Simulation summary

Formula, System, Functional, Remark, Result
gaseous Me2SO2, name: dimethyl sulfone, G0W0@ωB97X-D3(BJ)//ωB97X-D3(BJ), not checked against measurements, "binding energy of the occupied level numbered 12 from the HOMO, degenerate sets counted once 24.3 eV; binding energy of the occupied level numbered 13 from the HOMO, degenerate sets counted once 25.5 eV; binding energy of the occupied level numbered 14 from the HOMO, degenerate sets counted once 31.1 eV; binding energy of the occupied level numbered 15 from the HOMO, degenerate sets counted once 33.9 eV"
gaseous CFClI2, name: chlorofluorodiiodomethane, G0W0@ωB97X-D3(BJ)//ωB97X-D3(BJ), not checked against measurements, "binding energy of the occupied level numbered 12 from the HOMO, degenerate sets counted once 20.7 eV; binding energy of the occupied level numbered 13 from the HOMO, degenerate sets counted once 22.1 eV; binding energy of the occupied level numbered 14 from the HOMO, degenerate sets counted once 23.5 eV; binding energy of the occupied level numbered 15 from the HOMO, degenerate sets counted once 27.3 eV; binding energy of the occupied level numbered 16 from the HOMO, degenerate sets counted once 39.0 eV"